First-principles data

tetragonal RhNi2Cu2 (I4/mmm) / PET-OMat-S (machine-learned potential) / volume per atom: 11.9 Å³/atom
hexagonal Mg2ZnO3 (P-6m2), (0001) biaxial strain, ε = -1% / DFT (PBE) / volume per atom: 11.4 Å³/atom